transition-state theory on rev-vdW-DF2//r2SCAN+rVV10 gives the reaction O-H* + Ru(tmm)(CO)3 → O-Ru(CO)3(tmm·H)* (Ru(tmm)(CO)3 = tricarbonyl(trimethylenemethane)ruthenium) at a full inhibitor layer of bis(dimethylamino)dimethylsilane (bound by SiMe2(NMe2)2 + H* → SiC4H12N* + C2H7N; 1.4 per nm²) on Cu2O(100) with 5.6 bridging OH per nm² (a model of copper's native oxide) (1.43 nm² cell, gas at 10 Pa) (remark: not checked against measurements; with estimated vibrations) a log10 of the rate constant of the reaction from the adsorbed state in s⁻¹ (250 °C) of -1.2. optB88-vdW//r2SCAN+rVV10 predicts that an inhibitor layer of benzoic acid (bound by PhCOOH + OH* → C7H5O2* + H2O) on amorphous SiO2 with 4.1 OH per nm² (1.45 nm² cell) (remark: r2SCAN+rVV10 missed its lab check on layers' densities and losses; one patch of a glass that a learned potential made; the slab has a lower form) has a reaction energy per added molecule (from 0 to 0.7 per nm²) of -0.54 eV, a reaction energy per added molecule (from 0.7 to 1.4 per nm²) of -0.26 eV, a reaction energy per added molecule (from 1.4 to 2.1 per nm²) of -0.03 eV, a reaction energy per added molecule (from 2.1 to 2.8 per nm²) of -0.17 eV, a reaction energy per added molecule (from 2.8 to 3.4 per nm²) of -0.09 eV and a reaction energy per added molecule (from 3.4 to 4.1 per nm²) of 0.33 eV. optB88-vdW//rev-vdW-DF2 gives adsorbed atomic Cl on Si-terminated Mo<sub>3</sub>Si(110) (remark: the same calculation in rev-vdW-DF2 missed its lab check on binding energies) a harmonic free energy of adsorption at 10 Pa (200 °C) of -2.33 eV, a harmonic free energy of adsorption at 10 Pa (300 °C) of -2.12 eV and a harmonic free energy of adsorption at 10 Pa (400 °C) of -1.92 eV. HSE06 hybrid DFT gives free-standing 2H-MoSe<sub>2</sub> monolayer with Fe at the Mo site (remark: the defect holds the carrier little better than the perfect sheet does; such values missed their lab check) a transition level above valence band (-1/-2) of 2.28 eV, a transition level below conduction band (-1/-2) of -0.30 eV and a transition level relative to the vacuum level (-1/-2) of -3.45 eV. r2SCAN meta-GGA gives Si substituting for Al at the metastable form of the coincidence interface of IrAl(110) with O-terminated α-quartz SiO2(0001) (most open Al site, solute density 1/1.27 nm⁻², coincidence cell 10:6, twist 0°, ε(SiO<sub>2</sub>) = 1.4%, -0.6%) (remark: not checked against measurements; an idealized interface, with no sites tried inside the SiO2; the partner has distorted; the clean interface may be only metastable; the host has moments that may be an artifact) a segregation energy from a substitutional site in bulk IrAl (negative if bound) of -0.99 eV. ωB97M-V//ωB97X-D3(BJ) predicts that the reactant complex of the gas-phase oxidative addition Rh(acac) + CH3OH → RhH(CH3O)(acac) (triplet; acac: acetylacetonate) (remark: not checked against measurements; a ground state's spin is unsure) has an enthalpy at 298 K relative to the separated reactants of -70.0 kJ/mol. r2SCAN+rVV10 gives the reaction Ru(tmm)(CO)3 → Ru(tmm)(CO)2* + CO (Ru(tmm)(CO)3 = tricarbonyl(trimethylenemethane)ruthenium) at a full inhibitor layer of 2,2,6,6-tetramethyl-3,5-heptanedione (enol) (bound by Hthd + NH2* → C11H19O2* + NH3; 1.7 per nm²), less one molecule per cell, on amorphous Si<sub>3</sub>N<sub>4</sub> surface with 4.3 NH<sub>2</sub> nm⁻² and 4.3 NH nm⁻² (1.16 nm² supercell) (remark: one patch of a glass that a learned potential made; the reference layer relaxed to a lower form; the slab has a lower form) a reacting Ru-N distance at the transition state of 2.89 Å and a reacting Ru-C distance at the transition state of 2.90 Å. r2SCAN meta-GGA predicts that an O atom (bonded to 1 In, 1 Ga and 1 Zn; 2.89 Å from the defect) at an O vacancy holding two H (charge 0; as two H on metals; the missing O was bonded to 2 Ga and 2 Zn; nearest metals Ga at 1.8 Å, Zn at 2.1 Å, Ga at 2.7 Å, Zn at 2.7 Å and Zn at 3.6 Å) in reduced-density amorphous InGaZnO<sub>4</sub> (ρ = 5.24 g cm⁻³) (remark: not checked against measurements; a learned potential made the glass; includes a lasting rearrangement of the glass; with the core hole its sign may differ) has an initial-state O 1s binding-energy shift (relative to its element's mean in the defect-free film) of -0.43 eV and an initial-state O 1s binding-energy shift (relative to the same atom without the defect) of -0.14 eV.